DFT results

* [Ag(C3H2O4)(OH)]2- in aqueous media, linear, singlet, ligand bound by 1 carboxyl O; ligand, in any protonation state: malonate: B3LYP-D4/C-PCM with 12 explicit outer waters mean bond length from Ag to the ligand's carboxyl O 2.138 Å, mean bond length from Ag to hydroxide 2.121 Å, number of hydrogen bonds donated to the outer waters 0.00, number of hydrogen bonds accepted from the outer waters 10